{"compound": "Zn₃InAlSe₅S", "space_group": "R3", "method": "DFT-r2SCAN", "volume [Å³ per atom]": 24.1}
{"compound": "B₂PBi", "space_group": "R3m", "method": "DFT-PBEsol", "bulk modulus [GPa]": 114}
{"compound": "CeIrPt", "space_group": "Imma", "method": "DFT-HSE06", "volume [Å³ per atom]": 18.2}
{"compound": "TiHf₂NbC₄", "space_group": "Pmm2", "method": "DFT (LDA)", "formation energy [eV per atom]": -0.91}
{"compound": "Sc₂HfCu", "space_group": "P4/mmm", "system": "+1% uniaxial strain along [001], other dimensions held", "method": "DFT-PBEsol", "remark": "without LO-TO splitting", "highest zone-center phonon [cm⁻¹]": 190}
{"compound": "CdAlBiS", "space_group": "R3m", "system": "on the lattice of CdAlSbS", "method": "B1WC", "theoretical band gap [eV]": 0.32}
{"compound": "CsLiTeO₄", "space_group": "F4̄3m", "method": "SevenNet-l3i5 (machine-learned potential)", "remark": "without LO-TO splitting", "highest zone-center phonon [cm⁻¹]": 841}
{"compound": "Ge₂BiInTe₅", "space_group": "Cm", "method": "DFT-r2SCAN", "mean distance from the In site to its 6 nearest neighbours [Å]": 3.077}
{"compound": "Heusler Co2MnGa", "space_group": "Fm-3m", "system": "+4.5% uniaxial strain along [111]", "method": "DFT-HSE06", "remark": "doubtful", "lowest optical phonon at the zone centre (negative if imaginary) [cm⁻¹]": 144.6}
{"compound": "TiP-type zirconium monoarsenide", "space_group": "P6₃/mmc", "system": "+5.4% shear strain between [11-20] and [0001]", "method": "HSE12", "density of states within about 0.2 eV of the Fermi level [states/eV per atom]": 0.232}
{"compound": "CrAl₃", "space_group": "I4/mmm", "method": "DFT-r2SCAN", "remark": "not the ground state", "lowest optical phonon at the zone centre (negative if imaginary) [cm⁻¹]": 230.2}
{"compound": "Zn₂PbSiSbP₃", "space_group": "P1", "method": "PET-MAD-S 1.6 (machine-learned potential)", "bulk modulus [GPa]": 64}